DFT results

Formula & Symmetry & Case & Method & Median energy of the optical transitions [eV] \\
\hline
kesterite ZnCu2GeS4 & I-4 & - & TASK & 6.060 \\
NaLi$_2$AcP$_2$ & P-3m1, #164 & +1.6% strain applied along the [0001] axis & r²SCAN & 4.353 \\